Simulation summary

In2Ga2PSb3 (P3m1), -1.6% uniaxial strain along [0001] | r²SCAN | minimum optical phonon frequency ω_min at the Γ point (imaginary modes negative) 27.28 1/cm